DFT results

Within r2SCAN+rVV10, In$_3$PdSn$_4$ (I4/mmm) is found to have a volume per atom of 24 Å³/atom. Al$_5$Ce$_2$Pt$_3$ (Cmc2$_1$) was studied in r2SCAN, where its net magnetic moment μ equals 0.0 μ_B/atom. CaAs2O6 (P-31m) was studied in PBE0, where its heat of formation equals -1.8 eV/atom. Within r2SCAN, the (201) surface of NaYSiO4 (Pnma) is found to have a surface energy per unit area of 1.1 J m-2. Within r2SCAN, Au$_2$PdY (P4/mmm) is found to have a heat of formation of -0.7 eV/atom. IrMgY (Pnma) was studied in r2SCAN, where its net magnetic moment μ equals 0.0 μ_B/atom. Within r2SCAN, IrNiTh$_2$ (P2$_1$/m) is found to have a heat of formation of -0.8 eV/atom. Within DD-RSH-CAM with spin-orbit coupling, orthorhombic germanium selenide is found to have a calculated DD-RSH-CAM minimum direct gap minus fundamental gap of 0.00 eV. Ni$_2$GeO$_4$ (nickel germanate) (Fd$\bar{3}$m) (temperature: 300, grain: 1) was studied in r2SCAN+U (remark: without scattering by spins), where its largest principal value of the r2SCAN+U BTE lattice thermal conductivity tensor at 300 K equals 37.10 W/(m K), its r2SCAN+U BTE mean phonon thermal conductivity at 300 K neglecting phonon-isotope scattering equals 38.36 W/(m K), its a-axis lattice thermal conductivity κ$_{lat}$ at 300 K (r2SCAN+U, phonon BTE) equals 37.10 W/(m K), its lattice contribution to the thermal conductivity along b at 300 K (Peierls–Boltzmann equation, r2SCAN with a Hubbard U correction) equals 37.10 W/(m K) and its κ$_L$ along c at 300 K (r2SCAN+U, phonon BTE) equals 37.10 W/(m K). Ni2Te3O8 (C2/c) was studied in r2SCAN+U, where its heat of formation equals -1.2 eV/atom. BiRuTe (P2$_1$/c) was studied in derived from AMSET without the carriers' screening of phonons (r2SCAN's bands fitted to HSE06's, with spin-orbit coupling), and from the phonons' Boltzmann equation (r2SCAN+rVV10), where its n-type zT_max at 600 K with κ$_{lat}$ extrapolated from 300 K equals 0.283. Within r2SCAN, MgN$_2$Ti (R$\bar{3}$m) is found to have a net magnetic moment μ of 0.0 μ_B/atom.